Pmmn CuTe(001)/C2/m Ga<sub>2</sub>O<sub>3</sub>(100) interface by r2SCAN+rVV10 with HSE06 band edges (remark: this method failed a lab check: a barrier's change between two metals on one substrate) → electron barrier 0.643 eV, hole barrier 3.52 eV
GaN channel with an a-Lu<sub>2</sub>O<sub>3</sub> dielectric by r2SCAN with hybrid band edges (remark: a learned potential made the glass; this method failed a lab check: barrier for electrons) → electron barrier 1.24 eV
Fm-3m Al(111)/Cmcm Gd<sub>3</sub>NbO<sub>7</sub>(010) interface by r2SCAN+rVV10 with HSE06 band edges (remark: this method failed a lab check: a barrier's change between two metals on one substrate; 4f levels left out) → electron barrier 0.772 eV, hole barrier 3.49 eV
Fm-3m Cu(100)/Fd-3m ZnAl<sub>2</sub>O<sub>4</sub>(100) interface by r2SCAN+rVV10 with HSE06 band edges (remark: this method failed a lab check: a barrier's change between two metals on one substrate) → electron barrier 2.51 eV, hole barrier 3.52 eV